Calculated properties

When rhodium(III) bromide (RhBr3) [C2/m] (at 2 GPa) is calculated with r2SCAN+D3(BJ) (remark: without LO-TO splitting), the highest zone-center phonon is 262 cm⁻¹.

We ran GGA-PBEsol on Cd5MgS4Se2 [Pmm2] and found that its formation energy is -0.73 eV per atom.

We ran HSE on ordered YIn0.5Al0.5 [Amm2] (on the lattice of Y2InSn) and found that its density of states within about 0.2 eV of the Fermi level is 0.688 states/eV per atom.

We ran LMBJ on carbon dioxide (CO2) [R-3c] (at 3 GPa) and found that its calculated smallest direct gap is 9.629 eV.

We ran AM05 on MoPt2Al intermetallic [P4/mmm] and found that its formation energy is -0.60 eV per atom.

We ran PBE0 on the cesium potassium gold antimonide Cs3K2AuSb2 [R-3m] and found that its calculated band gap is 2.26 eV.

When La3Cd [Pm-3m] is calculated with GGA-PBEsol, the density is 7.199 g/cm³, the mean distance to the nearest neighbour is 3.507 Å, the lattice constant a is 4.960 Å and the mean distance from the Cd site to its 12 nearest neighbours is 3.507 Å.

When Sc3In2AgSe8 [R3m] is calculated with MACE-MPA-0 (machine-learned potential) (remark: without LO-TO splitting), the highest zone-center phonon is 256 cm⁻¹.